{"compound": "GaS2", "space_group": "C2/m", "method": "HSE06", "calculated minimum direct band gap [eV]": 1.65}